According to r²SCAN, LiWH₄ (I4₁/amd) has a volumetric mass density of 7.97 g cm⁻³, an energy relative to the most stable decomposition products of 93 meV/atom, a cohesive energy per atom of 3.21 eV per atom and an electronic DOS g(E_F) of 0.13 per eV per atom.
At the r2SCAN+rVV10 level, LiAuTe (F4̄3m) shows a volumetric mass density of 8.36 g cm⁻³, a cohesive energy per atom of 3.23 eV per atom and an electronic DOS g(E_F) of 0.007 per eV per atom.